compound, experimental value, functional, remark, result
InP with an amorphous Ti0.7Hf0.3O2 overlayer, -, dielectric-dependent PBE0, a learned potential made the glass; this method failed its lab check, calculated band-gap energy of the gate insulator 4.917 eV
hexagonal ZnO(10-10)/orthorhombic Ca2Sn(100) interface, -, r2SCAN+rVV10, -, work per unit area to separate the interface into two free surfaces 1.86 J/m2; shortest nearest-neighbour distance across the interface 2.23 angstrom; interface dipole 1.61 eV
CuZn(110) on TiO2(001) (brookite structure), -, r2SCAN+rVV10, this method failed a lab check: a work of adhesion's change between two substrates, reversible work per unit area to separate the interface into two free surfaces 0.93 J/m2; work of adhesion (lesser of the work of separation and twice the metal surface energy) 0.93 J/m2; contact angle (CA) 115 degrees
hexagonal CuScO2(11-20)/cubic MgAl2O4(100) interface, -, r2SCAN+rVV10, -, shortest nearest-neighbour distance across the interface 1.78 angstrom
P42/mnm MoO2(101) on Cm B4C(010), -, r2SCAN+rVV10, -, shortest nearest-neighbour distance across the interface 1.38 angstrom; interface dipole -0.99 eV
crystalline CrTi/amorphous ZrO2 interface, -, r2SCAN, a learned potential made the glass; this method failed its lab check, effective work function of the metal on the dielectric 3.607 eV
ErPt3/ZnO(0001) interface, -, r2SCAN with HSE06 band edges, this method failed its lab check; 4f levels left out, n-type Schottky barrier -0.47 eV; p-type Schottky barrier 2.97 eV
Zr(0001) on SrO(001) (rock salt type), -, r2SCAN+rVV10, -, interface distance d_int 2.59 angstrom
C15 ZrW2(110)/pyrochlore Ca2Ta2O7(110) interface, -, r2SCAN+rVV10, this method failed a lab check: work of separation, work per unit area to separate the interface into two free surfaces 1.84 J/m2
rhombohedral Pt3Te4(0001)/orthorhombic YF3(101) interface, -, r2SCAN+rVV10, this method failed a lab check: work of separation, work per unit area to separate the interface into two free surfaces 0.33 J/m2
In0.8125Al0.1875P/GaAs0.625P0.375 heterojunction on AlAs(001), -, HSE06+SOC, -, conduction band offset of GaAs0.625P0.375 with respect to In0.8125Al0.1875P 0.074 eV; valence band offset of In0.8125Al0.1875P with respect to GaAs0.625P0.375 -0.377 eV; calculated band gap Eg of In0.8125Al0.1875P 1.870 eV; calculated band gap Eg of GaAs0.625P0.375 1.567 eV
Hf/4H-SiC(000-1) interface, -, r2SCAN, -, interfacial energy γ -0.65 J/m2
"Ni2Si on Si(001), with segregated P", -, r2SCAN, -, interfacial energy γ 1.13 J/m2
Cmcm ZrSi(010) on I4/mmm Ba2ZnN2(001), -, r2SCAN+rVV10 with HSE06 band edges, this method failed a lab check: a barrier's change between two metals on one substrate, n-type Schottky barrier 0.98 eV; p-type Schottky barrier 0.20 eV
Re(0001) on TaN(10−10) (tungsten carbide structure), -, r2SCAN+rVV10, -, reversible work per unit area to separate the interface into two free surfaces 3.16 J/m2; work of adhesion (lesser of the work of separation and twice the metal surface energy) 3.16 J/m2; contact angle (CA) 91 degrees; interface distance d_int 1.93 angstrom
"cubic InAs(100) on top of cubic GaSb(100), fit 2", the interface of GaSb with InAs: conduction band offset 0.88 eV (in size), HSE06, this method missed its lab check, conduction band offset of InAs with respect to GaSb -0.96 eV